{"formula": "N diffusion along the coincident-site Rh(111)/SiO2(0001) heterointerface (O-terminated α-quartz SiO2)", "case": "matched at 13:4 surface cells, rotated by 13.9°, SiO2 strained by -1.5% and -1.5%", "xc": "GGA-PBEsol", "remark": "the same calculation in r2SCAN missed its lab check; an idealized interface; some host atoms leave their sites in the lowest form", "solute segregation energy from the preferred site in bulk rhodium (negative for binding) [eV]": -0.83}
{"formula": "Si diffusion along the coincidence interface of Rh(111) with Si-terminated 3C-SiC(111)", "case": "matched at 4:3 surface cells, rotated by 30°, SiC strained by 0.7% and 0.7%", "xc": "GGA-PBEsol", "remark": "the same calculation in r2SCAN missed its lab check; an idealized interface", "solute segregation energy from the preferred site in bulk rhodium (negative for binding) [eV]": -0.07}
{"formula": "Ta diffusion within the Σ5 symmetric tilt grain boundary with (210) boundary plane and [001] tilt axis in fcc Rh", "xc": "r²SCAN", "remark": "this method missed its lab check", "solute segregation energy from the preferred site in bulk rhodium (negative for binding) [eV]": -0.10}
{"formula": "fluorine interfacial diffusion at the coincidence-lattice interface of Rh(111) against Al-terminated Al2O3(0001) in its α phase", "case": "matched at 3:1 surface cells, rotated by 30°, Al2O3 strained by -2.2% and -2.2%", "xc": "GGA-PBEsol", "remark": "the same calculation in r2SCAN missed its lab check; an idealized interface; some host atoms leave their sites in the lowest form; the cell's two interfaces act on each other across the thin layer", "solute segregation energy from the preferred site in bulk rhodium (negative for binding) [eV]": -2.52}
{"formula": "Ru migration along the Ti-terminated Rh(111)/TiN(111) coincidence interface", "case": "matched at 16:13 surface cells, rotated by 13.9°, TiN strained by -0.4% and -0.4%", "xc": "r²SCAN", "remark": "this method missed its lab check; an idealized interface; metastable, as the host can rebuild around the defect; not relaxed in its magnetic state", "solute segregation energy from the preferred site in bulk rhodium (negative for binding) [eV]": 0.10}